When Sn<sub>0.66</sub>W<sub>0.18</sub>Ge<sub>0.16</sub>O<sub>x</sub> glass is calculated with r²SCAN+rVV10 (remark: a learned potential made the glass), the mass density is 5.955 g/cm³, the tensile modulus is 82.7 GPa, the mean cation coordination number is 5.43, the average bond length is 1.988 Å and the formation energy per atom (E<sub>form</sub>) is -1.80 eV atom⁻¹.
We ran r²SCAN+rVV10 on Si-B-O-N glass (cation ratio Si:B = 62:38, N/(N+O) = 0.3) (remark: a learned potential made the glass) and found that its mass density is 2.310 g/cm³, its tensile modulus is 90.9 GPa, its mean cation coordination number is 3.59, its average bond length is 1.583 Å and its formation energy per atom (E<sub>form</sub>) is -2.19 eV atom⁻¹.
We ran DFT-r2SCAN on glassy Mo–Al–W (57 at.% Mo, 28 at.% Al and 15 at.% W) (remark: a learned potential made the glass) and found that its mass density is 9.470 g/cm³, its mean coordination number (MCN) is 12.6, its average bond length is 2.829 Å and its formation energy per atom (E<sub>form</sub>) is 0.121 eV atom⁻¹.
We ran r²SCAN+rVV10 on amorphous In59Si22Sn19 oxide (remark: a learned potential made the glass) and found that its mass density is 5.913 g/cm³, its tensile modulus is 97.5 GPa, its mean cation coordination number is 5.31, its average bond length is 2.052 Å and its formation energy per atom (E<sub>form</sub>) is -2.05 eV atom⁻¹.
We ran r²SCAN+rVV10 on HfSiO<sub>x</sub> glass (Hf:Si = 50:50) (remark: a learned potential made the glass) and found that its mass density is 5.676 g/cm³, its tensile modulus is 102 GPa, its mean cation coordination number is 5.04, its average bond length is 1.901 Å and its formation energy per atom (E<sub>form</sub>) is -3.29 eV atom⁻¹.
When glassy Fe–B–P (68 at.% Fe, 7 at.% B and 25 at.% P) is calculated with DFT-r2SCAN (remark: a learned potential made the glass), the mass density is 6.794 g/cm³, the mean coordination number (MCN) is 11.4, the average bond length is 2.495 Å and the formation energy per atom (E<sub>form</sub>) is -0.130 eV atom⁻¹.
We ran r²SCAN+rVV10 on Hf<sub>0.63</sub>Al<sub>0.21</sub>La<sub>0.08</sub>Zr<sub>0.08</sub>O<sub>x</sub> glass (remark: a learned potential made the glass) and found that its mass density is 7.879 g/cm³, its tensile modulus is 134 GPa, its mean cation coordination number is 6.17, its average bond length is 2.104 Å and its formation energy per atom (E<sub>form</sub>) is -3.64 eV atom⁻¹.
We ran r²SCAN+rVV10 on Si<sub>0.38</sub>Mg<sub>0.34</sub>Al<sub>0.28</sub>O<sub>x</sub> glass (remark: a learned potential made the glass) and found that its mass density is 2.783 g/cm³, its tensile modulus is 101 GPa, its mean cation coordination number is 4.41, its average bond length is 1.826 Å and its formation energy per atom (E<sub>form</sub>) is -3.05 eV atom⁻¹.
We ran r²SCAN+rVV10 on Ta<sub>0.68</sub>Zr<sub>0.15</sub>Ba<sub>0.09</sub>Si<sub>0.08</sub>O<sub>x</sub> glass (remark: a learned potential made the glass) and found that its mass density is 6.751 g/cm³, its tensile modulus is 81.6 GPa, its mean cation coordination number is 5.88, its average bond length is 2.082 Å and its formation energy per atom (E<sub>form</sub>) is -3.15 eV atom⁻¹.
We ran r²SCAN+rVV10 on Si-Al-B-O-N glass (cation ratio Si:Al:B = 46:33:21, N/(N+O) = 0.45) (remark: a learned potential made the glass) and found that its mass density is 2.756 g/cm³, its tensile modulus is 155 GPa, its mean cation coordination number is 3.89, its average bond length is 1.706 Å and its formation energy per atom (E<sub>form</sub>) is -2.05 eV atom⁻¹.
When amorphous Si68B32 oxide is calculated with r²SCAN+rVV10 (remark: a learned potential made the glass), the mass density is 2.133 g/cm³, the tensile modulus is 51.3 GPa, the mean cation coordination number is 3.67, the average bond length is 1.554 Å and the formation energy per atom (E<sub>form</sub>) is -2.84 eV atom⁻¹.
When amorphous Hf66Zr24Al10 oxynitride with 16% N is calculated with r²SCAN+rVV10 (remark: a learned potential made the glass), the mass density is 8.066 g/cm³, the tensile modulus is 146 GPa, the mean cation coordination number is 6.00, the average bond length is 2.096 Å and the formation energy per atom (E<sub>form</sub>) is -3.31 eV atom⁻¹.
We ran r²SCAN+rVV10 on Sb–Te glass (22 at.% Sb and 78 at.% Te) (remark: a learned potential made the glass) and found that its mass density is 5.897 g/cm³, its tensile modulus is 20.9 GPa, its mean coordination number (MCN) is 2.52, its average bond length is 2.899 Å and its formation energy per atom (E<sub>form</sub>) is 0.0538 eV atom⁻¹.
We ran r²SCAN+rVV10 on amorphous As42S58 (remark: a learned potential made the glass) and found that its mass density is 3.158 g/cm³, its tensile modulus is 14.9 GPa, its mean coordination number (MCN) is 2.41, its average bond length is 2.293 Å and its formation energy per atom (E<sub>form</sub>) is -0.0661 eV atom⁻¹.
We ran r²SCAN+rVV10 on Ga–Se glass (11 at.% Ga and 89 at.% Se) (remark: a learned potential made the glass) and found that its mass density is 4.324 g/cm³, its tensile modulus is 14.6 GPa, its average bond length is 2.384 Å and its formation energy per atom (E<sub>form</sub>) is -0.0847 eV atom⁻¹.
When As–Sb–Te glass (22 at.% As, 38 at.% Sb and 40 at.% Te) is calculated with r²SCAN+rVV10 (remark: a learned potential made the glass), the mass density is 5.813 g/cm³, the tensile modulus is 22.8 GPa, the mean coordination number (MCN) is 2.78, the average bond length is 2.802 Å and the formation energy per atom (E<sub>form</sub>) is 0.0539 eV atom⁻¹.
We ran r²SCAN+rVV10 on Zr-Hf-O-N glass (cation ratio Zr:Hf = 86:14, N/(N+O) = 0.22) (remark: a learned potential made the glass) and found that its mass density is 6.342 g/cm³, its tensile modulus is 149 GPa, its mean cation coordination number is 6.38, its average bond length is 2.150 Å and its formation energy per atom (E<sub>form</sub>) is -3.20 eV atom⁻¹.
When amorphous Sb25Ge14Se61 is calculated with a learned potential, the mass density is 4.739 g/cm³, the atom density is 32.15 atoms/nm³ and the average CN is 2.64.
When HfSiO<sub>x</sub> glass (Hf:Si = 63:37) is calculated with r²SCAN+rVV10 (remark: a learned potential made the glass), the mass density is 6.676 g/cm³, the tensile modulus is 110 GPa, the mean cation coordination number is 5.40, the average bond length is 1.971 Å and the formation energy per atom (E<sub>form</sub>) is -3.40 eV atom⁻¹.
When In<sub>0.75</sub>Si<sub>0.19</sub>Sn<sub>0.06</sub>O<sub>x</sub> glass is calculated with r²SCAN+rVV10 (remark: a learned potential made the glass), the mass density is 6.155 g/cm³, the tensile modulus is 106 GPa, the mean cation coordination number is 5.38, the average bond length is 2.083 Å and the formation energy per atom (E<sub>form</sub>) is -2.03 eV atom⁻¹.
We ran r²SCAN+rVV10 on amorphous Hf50Pb50 oxide (remark: a learned potential made the glass) and found that its mass density is 8.740 g/cm³, its tensile modulus is 58.5 GPa, its mean cation coordination number is 5.32, its average bond length is 2.237 Å and its formation energy per atom (E<sub>form</sub>) is -2.70 eV atom⁻¹.
We ran r²SCAN+rVV10 on Ge–As–Te–Se glass (21 at.% Ge, 21 at.% As, 28 at.% Te and 30 at.% Se) (remark: a learned potential made the glass) and found that its mass density is 4.811 g/cm³, its tensile modulus is 19.0 GPa, its mean coordination number (MCN) is 2.63, its average bond length is 2.509 Å and its formation energy per atom (E<sub>form</sub>) is -0.0376 eV atom⁻¹.
We ran r²SCAN+rVV10 on B<sub>0.66</sub>P<sub>0.19</sub>Al<sub>0.15</sub>O<sub>x</sub> glass (remark: a learned potential made the glass) and found that its mass density is 2.144 g/cm³, its tensile modulus is 40.1 GPa, its mean cation coordination number is 3.44, its average bond length is 1.481 Å and its formation energy per atom (E<sub>form</sub>) is -2.57 eV atom⁻¹.
When antimony-tellurium glass (40 at.% Sb and 60 at.% Te) is calculated with r²SCAN+rVV10 (remark: a learned potential made the glass), the mass density is 5.857 g/cm³, the tensile modulus is 19.2 GPa, the average bond length is 2.905 Å and the formation energy per atom (E<sub>form</sub>) is 0.00550 eV atom⁻¹.